RPBE//rev-vdW-DF2 gives the reaction CH3C(CH)N* + O* → CH3C(C)N* + OH* on the Co(0001) surface (remark: not checked against measurements) a surface reaction energy ΔE, each adsorbate in its own cell of 0.37 eV.
r2SCAN+rVV10 predicts that a cluster of 4 Ir atoms on a 1L h-BN sheet (no chemical reaction with the support) (remark: this method missed its lab check; the flat form may be barely stable, or a saddle; the flat form isn't level) has an energy of the heaped or upright form less the flat-lying form of -0.94 eV.
r2SCAN on r2SCAN+rVV10 geometries predicts that a Hf atom (in C6H18HfN3; bonded to 3 N, and to 2 O of the surface) of the adsorbed product of the step O-H* + Hf(NMe2)4 → O-Hf(NMe2)3* + HNMe2 on amorphous InGaZnO4 surface with OH at an areal density of 6.9 nm⁻² (surface coverage 0.86 nm⁻²) (remark: one small patch, and a learned potential made the glass; the surface is metastable, as it has a lower form; the product may have lower forms) has a net Bader charge of the hafnium atom in the ground state of 2.44 e, a Bader charge of Hf with the core hole (hole charge included) of 2.49 e and a number of electrons gained by the adsorbate on core-hole formation from Bader analysis, which overestimates the charge transfer of 0.35.
RPBE ΔSCF on r2SCAN+rVV10 geometries gives an O atom (bonded to 2 O) of gaseous ozone (O3) (gas phase, single molecule) an O 1s XPS binding energy on the vacuum scale with single-line experimental calibration of 547.03 eV and an O 1s binding energy shift relative to O bonded to 2 H in gas-phase H2O of 7.13 eV.
RPBE//r2SCAN+rVV10 gives the etch step (*Ge)2(*SiH)Ge(OH) + H2O(g) → (*Ge)(*SiH)Ge(OH)2 + *GeH (H2O breaking the Ge-Ge back bond) on Si0.5Ge0.5(100)-(2×1), with one H on each dimer atom (1.22 nm² cell) (remark: r2SCAN+rVV10 missed its lab check on barriers; one random arrangement of the alloy) an activation energy from the adsorbed state of 1.61 eV, a barrier height relative to the separated reactants of 1.58 eV and a reverse barrier height of 0.79 eV.
HSE06 + a hydrogenic model with r2SCAN's band mass gives the Hf(Bi) defect in monoclinic BiSbTe3 in P2/m (ordered phase of the alloy) (remark: an unsure finite-size correction; spin-orbit coupling matters here, and is left out; less sure for a partly filled d or f shell; this method missed its lab check) a (+/0) defect level above the top of the valence band of 0.62 eV and a (+/0) defect level below the bottom of the conduction band of 0.00 eV.
ωB97X-D3(BJ) predicts that gaseous MoF5(NHMe)⁺ (doublet, cation of: pentafluoro(methylamido)molybdenum) (remark: the ion is at best metastable) has a Mo Hirshfeld charge of 1.22 e, a least positive Hirshfeld partial charge among the fluorine atoms of -0.13 e, a maximum Hirshfeld atomic charge q_max(F) of -0.10 e, a Hirshfeld charge on the methylamido ligand of 0.40 e, a Hirshfeld spin density on Mo of 0.01 and a minimum F atomic spin population (Hirshfeld) of -0.01.
r2SCAN meta-GGA predicts that polar orthorhombic (Pca21) Hf0.5Zr0.5O2 with Gd on 6.25% of the cation sites and compensating vacancies on 1.56% of the O sites ((001) film at 0% biaxial strain, one quasi-random Hf15Zr15Gd2O63 cell, single domain, axis 1 the long one and 3 along the polarization as counted from fluorite) (remark: not checked against measurements) has a stress-form piezoelectric constant (e33) of -1.33 C/m², a stress-form piezoelectric constant (e31) of -1.61 C/m², a stress-form piezoelectric constant (e32) of -1.60 C/m², a stress-form piezoelectric constant (e15) of -0.26 C/m² and a stress-form piezoelectric constant (e24) of 0.64 C/m².
scalar-relativistic ωB97M-V predicts that a single gas-phase pair of neutral Be and In atoms (spin treatment: unrestricted, state: lowest found) (remark: unlike r2SCAN's) has a twice the total spin projection (2S_z) at 1.8 Å of 1.
transition-state theory on optB88-vdW//r2SCAN+rVV10 predicts that RuO4 adsorbed on a full inhibitor layer of methanesulfonic acid (bound by MeSO3H + OH* → CH3SO3* + H2O; 3.4 per nm²), less one molecule per cell, on a-SiO2 slab with 4.1 surface OH per nm² (1.45 nm² surface unit cell, gas-phase pressure of 10 Pa) (remark: not checked against measurements; one patch of a glass that a learned potential made; the slab has a lower form; with estimated vibrations) has a log₁₀ of the equilibrium fractional surface coverage of the undissociated molecule at 250 °C, reactions excluded of -5.8.
r2SCAN + Landauer transport gives the C11b MoSi2(110) / about 10 Å of melt-quenched TaN / C11b MoSi2(110) junction (mean of 3 small samples, listed from the bottom up, close-packed rows parallel) (remark: this method missed its lab check on sharp joins of pure metals; a learned potential made the glass; sensitive to the cell, as the crystal has few channels) a RA of 17.5 fΩ m².
PBEsol on r2SCAN geometries predicts that the I3 (T2) stacking fault on (0001) in hexagonal SiC in P63mc (remark: not checked against measurements) has a planar fault energy of -50.0 mJ/m².
PBEsol + a wind-force scattering model gives the jump of one solute Co atom into a neighboring Nb vacancy in Nb in Im-3m (2.86 Å jump with fractional vector 0.5, 0.5, 0.5) (remark: the same calculation in r2SCAN missed its lab check; its sign is often wrong in transition metals) a wind effective valence times resistivity, K, with the current parallel to the atomic jump (negative sign for a wind force along the electron flow) of 67 μΩ·cm.
r2SCAN+rVV10 gives the reaction Mo(PhEt)2 → C16H19Mo* + H* (by C-H scission; Mo(PhEt)2 = bis(ethylbenzene)molybdenum) at a full inhibitor layer of bis(dimethylamino)dimethylsilane (bound by SiMe2(NMe2)2 → SiC4H12N* + C2H6N*; 1.3 per nm²), less one molecule per cell, on bare W(110) (1.48 nm² cell) a q_Bader of the reacting W atom at the transition state of 0.19 e, a q_Bader of the reacting C atom at the transition state of -0.38 e and a q_Bader of the reacting H atom at the transition state of -0.12 e.
PBE0-D3(BJ) gives gaseous cyclo[CH(SiCl3)CHCHCHCH] a permanent electric dipole moment of 1.75 D, an ε_HOMO of -6.88 eV, a calculated energy gap between the HOMO and LUMO of 5.72 eV, a ZPE of 235.1 kJ/mol and a standard molar entropy S°_m(298 K) of 411 J/(mol K).
PBE0-D3(BJ)//ωB97X-D3(BJ) gives the gas-phase reaction Al(CH3CH(CH3)O)(CH3)2 + SiH3OH → Al(OSiH3)(CH3)2 + CH3CH(CH3)OH (second reactant: a molecular model of a lone silanol, in its smallest model; surface modeled: silica) (remark: not checked against measurements) a H(products) − H(reactants) at 298 K of -24.5 kJ/mol.